Computed values

r²SCAN gives NbMo₅ (Cmmm) a formation energy from the elements of -0.06 eV per atom. Boltzmann equation in r2SCAN gives LuAuO₂ (R3̄m) a relative coherence contribution to the lattice thermal conductivity at 300 K (BTE, r2SCAN) of 1.48 %, a max/min LTC anisotropy at 300 K (DFT-r2SCAN + BTE) of 1.22, a κ_lat along the lowest-conductivity axis (T = 300 K, r²SCAN) of 6.80 W/(m K), a mean relative spectral width of the phonon modes at 300 K from Boltzmann transport theory at the r²SCAN level of 2.91 % and a directionally averaged lattice thermal conductivity κ_L at 300 K from the r2SCAN phonon BTE of 7.81 W/(m K). r²SCAN gives the (112) surface of Pd5Ag2Sb (I4/mmm) a specific surface energy of 1.31 J/m². rev-vdW-DF2 gives ZrGeTe₄ (Cmc2₁) a crystal density of 6.30 g/cc and a decomposition energy (negative if stable) of -5 meV/atom.